Calculated properties

HfNbCN (space group R3m), niobium-site tantalum (TaNb), substitution level 1/7 by PET-OMat-S (machine-learned potential) → substitution energy -0.2 eV
Mn₂Co₂₁B₆ (space group Fm3̄m), cobalt-site iron (FeCo) (12-fold site), substitution level 1/21 by PBEsol (remark: doubtful) → substitution energy -0.1 eV
Cd6S5Se (space group Cm), Zn substituting for Cd (site 1 of 6), 1 in 18 by PBEsol → substitution energy -0.3 eV
ordered W₀.₅Mo₀.₅Se₂ (space group P6̄m2), molybdenum-site iron (FeMo), substitution level 1/4 by PET-OMat-S (machine-learned potential) (remark: doubtful: it includes the strain energy of another functional's geometry) → substitution energy 2.0 eV
Cd₄Hg₂SSe₅ (space group P3m1), selenium-site chlorine (ClSe) (site 5 of 5), substitution level 1/15 by LDA → substitution energy -0.2 eV
LiGa3 (space group Pm-3m), Hf substituting for Li, 1 in 8 by LDA (remark: doubtful: it includes the strain energy of another functional's geometry) → substitution energy -0.7 eV
chlorargyrite (silver monochloride), chlorine-site iodine (ICl), substitution level 1/16 by PET-MAD-S 1.6+D3(BJ) (machine-learned potential) → substitution energy 0.5 eV
LiAg₃O₂ (space group Ibam), lithium-site zinc (ZnLi), substitution level 1/4 by AM05 → substitution energy 1.6 eV
Sb₄AsPS₄ (space group Cm), sulfur-site chlorine (ClS) (site 4 of 4), substitution level 1/12 by PBEsol (remark: doubtful) → substitution energy -0.4 eV
KZn₂BO₃Cl₂ (space group R32), chlorine-site selenium (SeCl), substitution level 1/8 by MACE-MPA-0 (machine-learned potential) → substitution energy 2.9 eV
rock-salt calcium monoselenide (space group Fm3̄m), selenium-site arsenic (AsSe), substitution level 1/16 by PET-OMat-S (machine-learned potential) → substitution energy 2.5 eV
ordered Ge₁.₅Si₁.₅N₄ (space group P6̄), nitrogen-site carbon (CN) (next to 3 Ge), substitution level 1/16 by vdW-DF-cx (remark: doubtful: it includes the strain energy of another functional's geometry) → substitution energy 2.9 eV